DFT results

Q: What does rev-vdW-DF2 give for monoclinic K₃TaSe₅ in #4?
A: The net magnetic moment is 0.00 μB/atom.

Task: estimate the r2SCAN+rVV10 result for triclinic SnNbO₃ in #2 (spin polarization neglected).
Answer: computed band gap 0.00 eV

Q: What does r2SCAN+rVV10 give for monoclinic SiTeS in #9?
A: The bulk modulus is 25 GPa.

Q: What does r2SCAN give for monoclinic HfMnSn₂ in #12?
A: The volume is 22.3 Å³/atom.

Q: What does r2SCAN give for monoclinic SrCuC in #14?
A: The formation energy is -0.12 eV/atom.

Task: estimate the PBEsol+DMFT at 600 K result for tetragonal TiVN₂ in #141 (double counting: following, bands: pbesol, kelvin: 600).
Answer: magnetic ions' share of the states at the poorer edge of the gap by DMFT, taken as 0 if there is no gap or a wide band sets it 0.00 %

Q: What does r2SCAN give for the (213̄0) surface of hexagonal CdPo in #186?
A: The surface energy is 0.18 J/m2.

Task: estimate the r2SCAN+U result for IrVO3 in Pm.
Answer: formation energy -1.72 eV/atom

Q: What does r2SCAN give for CuFeO(AsO4) in Pnnm?
A: The net magnetic moment is 0.00 μB/atom.

Task: estimate the r2SCAN result for K3Cu2Cl9 in C2/c.
Answer: shear modulus 5 GPa and Young's modulus 13 GPa

Q: What does r2SCAN give for monoclinic HfTi₂Mn₈Zn in #8?
A: The shear modulus is 71 GPa and the Young's modulus is 160 GPa.

Task: estimate the PBEsol result for the (0001) surface of trigonal V₂Ru₃Sb in #164.
Answer: work function 4.61 eV

Q: What does r2SCAN give for trigonal NiAlGe₂ in #164?
A: The volume is 17.3 Å³/atom.

Task: estimate the r2SCAN result for hexagonal Mg₄Mn₃Ga₃ in #194.
Answer: density 4.49 g/cm³, energy above competing phases -1 meV/atom, cohesive energy 2.67 eV/atom and states at Fermi level 0.42 per eV per atom

Task: estimate the r2SCAN result for monoclinic Sr₂YSnN₃ in #11.
Answer: volume 18.4 Å³/atom

Q: What does PBEsol+DMFT at 600 K with a fixed double counting, paramagnetic give for cubic Cr₃Mn₃C in #227 (double counting: fixed, bands: pbesol, kelvin: 600)?
A: The paramagnet's gap by DMFT is 0.0 eV, the mass enhancement by DMFT is 2.41, the electronic heat capacity coefficient γ by DMFT, per formula unit is 39.8 mJ/(mol K²), the paramagnet's largest lasting local moment along one axis by DMFT is 1.53 μB and the largest instantaneous local moment along one axis by DMFT is 2.59 μB.